With LAK ΔSCF on r2SCAN geometries, we obtain for an O atom (neighbours In at 2.12 Å (which has 4 O), In at 2.13 Å (5 O), In at 2.16 Å (5 O), Zn at 2.29 Å (4 O); 2.56 Å from the defect) at interstitial H (charge -1; as H on metal; nearest metals Zn at 1.6 Å, In at 2.0 Å, Zn at 3.2 Å, Zn at 3.3 Å and In at 3.7 Å) in reduced-density amorphous InGaZnO4 (ρ = 5.53 g cm⁻³) (remark: not checked against measurements; a learned potential made the glass; usually not the lowest form at this charge; without the cell's charged background, about 0.2 eV higher per unit of positive charge) a core-level O 1s binding-energy shift (relative to its element's mean in the defect-free film) of -0.85 eV. Calculations on an O vacancy in a stack of amorphous Al2O3 between W(110) electrodes (5.8 Å from the electrode's outer plane at interface 1, in the amorphous Al2O3, at a site bonded to 4 Al, 8.8×10¹³ per cm²) with DFT-r2SCAN (remark: one site in one model; not checked against measurements) yield a formation energy at the electrode's Fermi level (against O2 molecules) of 6.80 eV and a scavenging energy to move this site's O into the electrode (negative if favourable) (between the electrode's inner atoms) of 7.11 eV. With DFT-PBEsol, we obtain for a 5-atom ruthenium cluster supported on bare β-Mo2N(001) (best structure from the search, no reaction with the substrate) (remark: the same calculation in r2SCAN+rVV10 missed its lab check) an energy per atom relative to the bulk metal of 1.29 eV and a binding energy per atom against free atoms (positive if bound) of 6.48 eV. With r2SCAN on r2SCAN+rVV10 geometries, we obtain for a surface Mo atom (bonded to 2 O and 10 Mo, and to C of the adsorbate; 1.0 Å below the adsorbate-free surface's top heavy atom; one of 2 alike) beside intact adsorbed CoCp(CO)2 on (110) surface of molybdenum with a 2×1 superstructure of oxygen in threefold hollows at half-monolayer coverage (at a coverage of 0.89/nm²) a Bader charge of Mo (ground state) of 0.72 e, a Bader charge of Mo (with the core hole, counting its charge) of 0.27 e and a range of the initial-state Mo 3d5/2 shifts over the like atoms (highest less lowest) of 0.13 eV.